{"formula": "monoclinic Sr₂BiSnO₆", "sg": "P2₁/c, monoclinic", "xc": "r²SCAN", "reflectivity (450 nm) [%]": 17, "reflectivity (550 nm) [%]": 17, "reflectivity (633 nm) [%]": 15, "reflectivity (650 nm) [%]": 14}